DFT results

HfZr2Se4 (space group P1) was studied in DFT-PBEsol, where its density of states within about 0.4 eV of the Fermi level equals 0.522 states/eV per atom and its energy of mixing from Zr3Se4 and Hf3Se4 in the C2/m structure equals -3.095 meV/atom.
Within DFT (LDA), a (11-20) film of ScInAl (about 14 Å thick, with Cd for the outermost Al) is found to have a work function of 4.57 eV.
Within rVV10, Hf2TiS2Se4 (space group #12) is found to have a formation energy of -1.34 eV/atom.
Within DFT-PBEsol, V2CrPd (space group #40) is found to have a density of states within about 0.4 eV of the Fermi level of 1.275 states/eV per atom, a spin polarisation near the Fermi level of -6.04 %, a shear modulus (Hill average) of 86.34 GPa, a Young's modulus (Hill average) of 225.5 GPa, a highest zone-centre vibration of the computed cell of 284.4 cm⁻¹ and a largest spin moment on one atom of 1.166 μB.